r2SCAN+rVV10//rev-vdW-DF2 gives NH3* → NH2* + H* on Rh(111) precovered with 6.0 N/nm² (slab cell with a surface area of 1.01 nm²) (remark: not checked against measurements; the layer rearranges into a lower form than its reference; the layer has a lower arrangement that the search missed; the slab's lower magnetic state isn't used) a reaction energy with each species adsorbed separately of 0.73 eV.

ωB97M-V//ωB97X-D3(BJ) gives the gas-phase dissociation CuCl(OH2)⁺ → Cu(OH2) + Cl⁺ (remark: not checked against measurements; the double hybrid and the other functionals disagree) an energy change on dissociation at 0 K of 8.70 eV.

ωB97M-V//r2SCAN+rVV10 gives AlMe2Cl adsorbed on AlN(10-10), with one F on each top Al and one H on each top N (associative (non-dissociative) adsorption at 1.08 nm⁻²) (remark: not checked against measurements; counts from the monomer, though the vapour can be largely dimers) an adsorption energy, defined as E(adsorbate/surface) − E(surface) − E(free adsorbate) of -1.19 eV.

r2SCAN+rVV10 predicts that the reaction [C2HN3]H* + RuO4 → [C2HN3]ORuO2(OH)* at a full inhibitor layer of 1,2,4-triazole (bound by triazole + OH* → C2H2N3* + H2O; 3.4 per nm²) on amorphous SiO2 with 4.1 OH per nm² (1.45 nm² cell) (remark: not checked against measurements; one patch of a glass that a learned potential made; the slab has a lower form) has a transition-state energy relative to the separated reactants of 0.64 eV, an Ea from the adsorbed state of 1.18 eV and a reaction energy before product desorption, relative to the separated reactants of -1.63 eV.